WC gives ordered AlP$_{0.5}$Sb$_{0.5}$ (Ama2) (remark: doubtful: it includes the strain energy of another functional's geometry) a relative energy E$_{rel}$ (reference: I$\bar{4}$2d ordering) of 26.36 meV per atom.
r2SCAN+rVV10 gives ZrNiCoSi$_{2}$ (F222) (at the lattice parameters of CoPdZrSi$_{2}$) an electronic DOS in a window of about ±0.4 eV centered on the Fermi energy of 0.468 states/eV per atom, a degree of spin polarisation around E$_{F}$ of -2.69 % and a largest local magnetic moment (spin contribution) of 1.035 μB.